Calculated properties

Formula & System & Theory & Remark & Result \\
\hline
4-formula-unit perovskite SrTiO3 cell containing 2 Er in place of Ti and 1 vacant O site & most stable of the arrangements considered, mechanically free, symmetry Pm & r2SCAN+rVV10 & not checked against measurements & Ti effective coordination number 5; maximum atomic displacement of Ti relative to its ideal position 0.27 Å; average length of the bonds to erbium 2.213 Å; shortest bond distance involving erbium 2.147 Å; Er effective coordination number 5.9; maximum atomic displacement of Er relative to its ideal position 0.06 Å \\
Ti:ZrO2 in the antipolar Pbca phase, 18.8 cation% Ti & σ = 0, single SQS configuration, Zr26Ti6O64 & r2SCAN+rVV10 & - & effective coordination number of titanium 6.4; average bond distance of Ti to its bonded neighbors 2.040 Å; effective coordination number of zirconium 6.8; average bond distance of Zr to its bonded neighbors 2.141 Å; effective coordination number of oxygen 3.4; average bond distance of O to its bonded neighbors 2.115 Å \\
Ti-substituted Pca2₁ Hf0.5Zr0.5O2, 6.25% of cation sites & on a (111) polar-phase template at -2% epitaxial strain, in its own energetically favored orientation, one Hf15Zr15Ti2O64 quasirandom configuration & r2SCAN+rVV10 & - & effective coordination number of titanium 6.2; average bond distance of Ti to its bonded neighbors 2.018 Å; effective coordination number of hafnium 6.8; average bond distance of Hf to its bonded neighbors 2.117 Å; effective coordination number of zirconium 6.8; average bond distance of Zr to its bonded neighbors 2.129 Å \\
Sc/F co-substituted rutile TiO2 (2 Ti-site Sc and 2 O-site F per 8 f.u.) & minimum-energy configuration among those examined, symmetry P1, at zero applied stress & r2SCAN+rVV10 & not checked against measurements & Ti effective coordination number 5.5; maximum atomic displacement of Ti relative to its ideal position 0.25 Å; maximum atomic displacement of O relative to its ideal position 0.15 Å; maximum atomic displacement of F relative to its ideal position 0.10 Å \\
12-formula-unit anatase TiO2 cell containing 2 La_Ti and 1 oxygen vacancy (V_O) & minimum-energy configuration among those examined, symmetry P1, at zero applied stress & r2SCAN+rVV10 & not checked against measurements; the anatase cell is partly reconstructed & Ti effective coordination number 5.1; maximum atomic displacement of Ti relative to its ideal position 0.95 Å; maximum atomic displacement of O relative to its ideal position 1.41 Å \\
perovskite-type SrTiO3 & (001) film clamped to the lattice of SrMoO3, space group Ima2 & r2SCAN+rVV10 & not checked against measurements & Ti effective coordination number 5.6; maximum atomic displacement of Ti relative to its ideal position 0.15 Å; maximum atomic displacement of O relative to its ideal position 0.16 Å \\
perovskite CaTiO3 & (110) film at 0% biaxial strain, space group P-1 & r2SCAN+rVV10 & not checked against measurements & Ti effective coordination number 6; maximum atomic displacement of Ti relative to its ideal position 0.00 Å; maximum atomic displacement of O relative to its ideal position 0.44 Å \\
perovskite-type SrTiO3 & (001) film at +3% biaxial strain, space group Ima2 & r2SCAN+rVV10 & not checked against measurements & Ti effective coordination number 5.2; maximum atomic displacement of Ti relative to its ideal position 0.20 Å; maximum atomic displacement of O relative to its ideal position 0.19 Å \\
Ruddlesden-Popper Sr5Ti4O13 & stress-free, space group Ccce & r2SCAN+rVV10 & not checked against measurements & Ti effective coordination number 6; maximum atomic displacement of Ti relative to its ideal position 0.05 Å; maximum atomic displacement of O relative to its ideal position 0.10 Å \\
monoclinic (P21/c) HfO2 with Ti on 6.25% of the cation sites & stress-free, one quasi-random Hf30Ti2O64 cell & r2SCAN+rVV10 & - & effective coordination number of titanium 5.8; average bond distance of Ti to its bonded neighbors 2.012 Å; effective coordination number of hafnium 6.7; average bond distance of Hf to its bonded neighbors 2.124 Å; effective coordination number of oxygen 3.4; average bond distance of O to its bonded neighbors 2.117 Å \\
Ti-substituted Pca2₁ ZrO2, 12.5% of cation sites & (001) film, 0% biaxial strain, one Zr28Ti4O64 SQS & r2SCAN+rVV10 & - & effective coordination number of titanium 5.8; average bond distance of Ti to its bonded neighbors 2.000 Å; effective coordination number of zirconium 6.7; average bond distance of Zr to its bonded neighbors 2.139 Å; effective coordination number of oxygen 3.3; average bond distance of O to its bonded neighbors 2.117 Å \\
Ti:ZrO2 in the antipolar Pbca phase, 6.25 cation% Ti & on a (001) polar-phase template at -1% epitaxial strain, in its own energetically favored orientation, one Zr30Ti2O64 quasirandom configuration & r2SCAN+rVV10 & - & effective coordination number of titanium 6.4; average bond distance of Ti to its bonded neighbors 2.041 Å; effective coordination number of zirconium 6.8; average bond distance of Zr to its bonded neighbors 2.142 Å; effective coordination number of oxygen 3.4; average bond distance of O to its bonded neighbors 2.132 Å \\
Sn-doped BaTiO3 perovskite (5 Sn replacing Ti per 8 f.u.) & one quasi-random cell, stress-free, space group Amm2 & r2SCAN+rVV10 & not checked against measurements & Ti effective coordination number 5.1; maximum atomic displacement of Ti relative to its ideal position 0.18 Å; average length of the bonds to tin 2.058 Å; shortest bond distance involving tin 2.020 Å; Sn effective coordination number 6; maximum atomic displacement of Sn relative to its ideal position 0.03 Å \\
polar orthorhombic (Pca2_1) Hf0.5Zr0.5O2, Y on 6.25% of cation sites, Ti on 3.12% of cation sites, compensating O vacancies on 1.56% of O sites & σ = 0, single SQS configuration, Zr15Hf14Y2TiO63 & r2SCAN+rVV10 & - & effective coordination number of titanium 5.6; average bond distance of Ti to its bonded neighbors 1.986 Å; effective coordination number of oxygen 3.4; average bond distance of O to its bonded neighbors 2.135 Å \\
antipolar orthorhombic (Pbca) Hf0.5Zr0.5O2 with La on 6.25% of the cation sites, Ti on 3.12% of the cation sites and compensating vacancies on 1.56% of the O sites & stress-free, one quasi-random Zr15Hf14La2TiO63 cell & r2SCAN+rVV10 & - & effective coordination number of titanium 6.3; average bond distance of Ti to its bonded neighbors 2.037 Å; effective coordination number of oxygen 3.3; average bond distance of O to its bonded neighbors 2.138 Å \\
monoclinic (P21/c) Hf0.5Zr0.5O2 with Ge on 6.25% of the cation sites and Ti on 6.25% of the cation sites & stress-free, one quasi-random Hf14Zr14Ge2Ti2O64 cell & r2SCAN+rVV10 & - & effective coordination number of titanium 5.8; average bond distance of Ti to its bonded neighbors 2.002 Å; effective coordination number of oxygen 3.2; average bond distance of O to its bonded neighbors 2.100 Å \\
perovskite-type PbTiO3 & (001) epitaxial film at a biaxial misfit strain of -1%, P4mm phase & r2SCAN+rVV10 & not checked against measurements; functionals give different space groups & Ti effective coordination number 5; maximum atomic displacement of Ti relative to its ideal position 0.27 Å; maximum atomic displacement of O relative to its ideal position 0.02 Å \\